Al$_2$NP in P$\bar{4}$m2 by MACE-MPA-0 (machine-learned potential) → elastic constant C44 79.84 GPa, Poisson's ratio (Hill average) 0.318, Vickers hardness (empirical estimate) 7.933 GPa, longitudinal speed of sound in a polycrystal 8.406 km/s, transverse speed of sound in a polycrystal 4.346 km/s, elastic Debye temperature 590.4 K